Compound & Space group & Functional & Remark & ΔHf [eV per atom] & experimental value \\
\hline
TaWMo2P4 & P3m1 & PET-OMat-S (machine-learned potential) & - & -0.66 & - \\
Sn4Co & Ccce & LDA & doubtful: it includes the strain energy of another functional's geometry & -0.13 & - \\
Np4S3O & Pm-3m & SevenNet-l3i5 (machine-learned potential) & - & -1.41 & - \\
CaCuZnAl & R3m & BLYP & doubtful: it includes the strain energy of another functional's geometry & -0.34 & - \\
Ir6Zr2B & Fm-3m & r²SCAN & - & -0.90 & - \\
In2CuNiPd & P3m1 & TM & doubtful: it includes the strain energy of another functional's geometry & -0.20 & - \\
Tl2Cu2HfS4 & C2/m & LDA & doubtful: it includes the strain energy of another functional's geometry & -0.84 & - \\
CoAgRb2Cl6 & P-3m1 & TM & doubtful: it includes the strain energy of another functional's geometry & -1.26 & - \\
Mo5WFe2S8 & P1 & r²SCAN & - & -0.69 & - \\
B19′ TiNi & - & r2SCAN+rVV10 & doubtful: it includes the strain energy of another functional's geometry & -0.40 & TiNi (phase not stated): formation enthalpy = -66.53 kJ/mol (298 K) \\
PtHf2Se4Te2 & Cm & rVV10 & - & -0.78 & - \\
Ir2Sn3 & C2/c & LDA & doubtful: it includes the strain energy of another functional's geometry & -0.11 & - \\
Mn2FePdNi2 & P4mm & r²SCAN & - & -0.23 & - \\
LaAu3Ge & Cm & r²SCAN & doubtful: it includes the strain energy of another functional's geometry & -0.62 & - \\
Co2DyGe2 & I4/mmm & PET-OMat-S (machine-learned potential) & - & -0.61 & - \\
Zn3CdHg2S6 & P1 & LDA & doubtful: it includes the strain energy of another functional's geometry & -0.65 & - \\